| formula | symmetry | method | remark | ΔE_mix vs. R-3m AgGaS2 and R-3m AgInS2 [meV atom⁻¹] |
|---|---|---|---|---|
| monoclinic silver indium gallium sulfide Ag3InGa2S6 | C2/m | PBE0 | doubtful: it includes the strain energy of another functional's geometry | 8.173 |